Crystal, Space group, Case, Functional, Result
(001)-oriented monoclinic NiNbO4 surface, C2/m, 12.2 Å thick film, GGA-PBEsol, density of states within about 0.2 eV of the Fermi level 0.173 states/eV per atom; spin polarisation near the Fermi level 11.56 %; largest spin moment on one atom 0.910 μB
monoclinic Fe3PtPd3Ni5, Pm, "neutral nickel antisite on the palladium site (NiPd) (next to 4 Fe, 3 Ni, 3 Pd and 2 Pt), 24-site supercell", LDA, density of states within about 0.4 eV of the Fermi level 0.994 states/eV per atom; spin polarisation near the Fermi level -59.88 %; net spin moment of the cell 27.63 μB; largest spin moment on one atom 3.005 μB
MgCd7Ga, Fmm2, -, GGA-PBEsol, density 7.918 g/cm³; mean distance to the nearest neighbour 3.043 Å; lattice constant a 4.347 Å; lattice constant b 13.04 Å; lattice constant c 13.03 Å; mean distance from Cd to its 12 nearest neighbours 3.076 Å
orthorhombic Ca2MgZn4Al3, C222, "silicon replacing aluminum (SiAl) (5-fold site), 1 out of 9", GGA-PBEsol, density of states within about 0.4 eV of the Fermi level 0.406 states/eV per atom